Simulation summary

formula & space group & functional & remark & result \\
\hline
TlGe₂Te₃(0001) surface & P3̄1m & r²SCAN+rVV10 & - & ionisation energy 3.9 eV \\
Sn₃TeS₅ & I2₁2₁2₁ & hybrid DFT (HSE06) & - & computed smallest direct band-gap energy E_g,dir 1.82 eV \\
HfTiNb4S18 & Pm & r²SCAN, for the best-conducting or the mean polarisation & above a zero of ε1 at 2.53 eV that is too damped to count & lowest plasmon energy (best-conducting or mean polarization) 21.15 eV \\
Pr5OsTl2 & Pbam & DFT (r2SCAN) & - & atomic volume 31 Å3/atom \\
La₃Bi₂ThHO₃ & Pmm2 & hybrid DFT (HSE06) & - & net spin moment 0.0 μB/atom \\
KV4O8 & I4/m & DFT (r2SCAN) & - & largest atom-resolved magnetic moment 0.99 μ_B; magnetisation μ_0M 0.41 T; unsigned degree of spin polarisation at E_F 100 %; ferromagnetic stabilization energy relative to the lowest competing magnetic order 16 meV per magnetic atom \\
lead molybdenum oxide(310) surface & I4₁/amd & DFT (r2SCAN) & - & surface energy per unit area 0.3 J/m^2 \\
Ba₂Os₃IrB₃C & Pmm2 & DFT (r2SCAN) & - & formation enthalpy -0.2 eV per atom \\